Computed values

FePdSi₄ (space group R3̄m, #166), (0001) biaxial strain, ε = -2.25% / PBEsol / DOS within ~0.2 eV of E_F: 0.328 states/eV per atom / E_strained − E_unstrained: 10.62 meV per atom / mean biaxial stress (tension positive): -6.199 GPa
Cs₂MnSe₂ (space group Ibam, #72), fixed Cs₂MnTe₂ cell / LDA / m_e*: 0.20 mₑ
pyrochlore Bi₂Ti₂O₇ / r²SCAN / formation enthalpy: -2.42 eV per atom
YSc2AlN4 (space group I-4m2) / PET-OMat-S (machine-learned potential) / volume: 11.8 A^3/atom